## W diffusion along the coincident-site Cu(111)/Si$_3$N$_4$(0001) heterointerface (β-Si$_3$N$_4$), coincidence-site match of 9:1 surface cells, θ = 0°, Si$_3$N$_4$ strain -0.3%, -0.3%
PBEsol results
remark: the same calculation in r2SCAN missed its lab check; an idealized interface; may depend on the cell's width
migration barrier of the W interstitial or interstitialcy (along [-101]): 1.90 eV
migration barrier of the W interstitial or interstitialcy (along [1-21]): 1.90 eV